Calculated properties

CaLa2InO in P4/mmm, tetragonal, neutral Ca_La defect, 30-atom supercell, referenced to the pure elements by r2SCAN meta-GGA → defect formation energy -0.03 eV
TiV3C2Ge2 in P3m1, neutral V vacancy (site 3 of 3), 32-atom cell, from the pure elements by HSE06 hybrid DFT (remark: doubtful: it includes the strain energy of another functional's geometry) → defect formation energy 3.51 eV
Ru2IrSi3 in P4/mmm, tetragonal, neutral V_Ir defect, 24-atom supercell, referenced to the pure elements by DFT (PBEsol) → defect formation energy 0.45 eV
Hf4ZnN2 in P21/m, monoclinic, neutral N_i defect, 28-atom supercell, referenced to the pure elements by HSE06 hybrid DFT (remark: doubtful: it includes the strain energy of another functional's geometry) → defect formation energy -1.30 eV
Sc3S4 in I4/mmm, tetragonal, neutral V_S defect (4-fold site), supercell of 35 atoms, under scandium-rich conditions by PET-OMAD-S (machine-learned potential) → defect formation energy 0.22 eV
Y4SbBi3 in P2/c, monoclinic, neutral V_Sb defect, 32-atom supercell, referenced to the pure elements by r²SCAN+D3(BJ)-ATM → defect formation energy 3.84 eV
Rh3NiAl4 in P4/mmm, tetragonal, neutral Rh_Al defect (8-fold site), 32-atom supercell, referenced to the pure elements by HSE06 hybrid DFT (remark: doubtful: it includes the strain energy of another functional's geometry) → defect formation energy 3.31 eV
KSb4F13 in I-4, neutral Sb vacancy, 36-atom cell, from the pure elements by DFT-LDA (remark: doubtful: it includes the strain energy of another functional's geometry) → defect formation energy 4.99 eV
Si5C3 in I-42m, tetragonal, neutral V_Si defect (3-fold site), supercell of 40 atoms, under carbon-rich conditions by PBEsol+D3(BJ) (remark: doubtful: it includes the strain energy of another functional's geometry) → defect formation energy 2.61 eV
Hf6SiBi2 in P31m, trigonal, neutral V_Bi defect, 27-atom supercell, referenced to the pure elements by PET-MAD-S 1.6 (machine-learned potential) → defect formation energy 3.05 eV
Cd6SSe2Te3 in P-4m2, tetragonal, neutral S_i defect, 24-atom supercell, referenced to the pure elements by HSE06 hybrid DFT → defect formation energy 1.16 eV
HfMoSi4 in P4/mmm, tetragonal, neutral V_Si defect (14-fold site), 24-atom supercell, referenced to the pure elements by DFT-LDA (remark: doubtful: it includes the strain energy of another functional's geometry) → defect formation energy 3.05 eV